First-principles data

Compound & Case & Theory & Remark & Result \\
\hline
amorphous InGaZnO4 of low density (4.75 g/cm³) & O atom (neighbours Ga at 1.82 Å (which has 4 O), In at 2.09 Å (4 O), In at 2.13 Å (3 O); 3.35 Å from the defect) at an O vacancy holding one H (charge -1; as H on metal; the missing O was bonded to 1 In, 1 Ga and 1 Zn; nearest metals In at 2.0 Å, Zn at 2.0 Å, Ga at 2.0 Å, Ga at 3.0 Å and Zn at 3.7 Å) & LAK ΔSCF on r2SCAN geometries & not checked against measurements; a learned potential made the glass; it may ionize in a larger cell; metals trap two of the electrons, and in HSE06 such forms are almost never as stable as charge +1; without the cell's charged background, about 0.2 eV higher per unit of positive charge & XPS chemical shift ΔE_b of the O 1s level relative to its mean in the defect-free film -0.64 eV \\
gaseous RuF(NH2) & name: amidofluororuthenium & binary-encounter-Bethe (BEB) theory on Hartree-Fock orbitals with an ωB97M-V threshold & not checked against measurements; its ionization threshold is unsure; Hartree-Fock's electronic state may differ from DFT's & electron-impact ionisation rate coefficient for Maxwellian electrons at kT = 2 eV 2e-16 m³/s; electron-impact ionisation rate coefficient for Maxwellian electrons at kT = 3 eV 1.5e-15 m³/s; electron-impact ionisation rate coefficient for Maxwellian electrons at kT = 5 eV 9.7e-15 m³/s; electron-impact ionisation rate coefficient for Maxwellian electrons at kT = 10 eV 5.2e-14 m³/s \\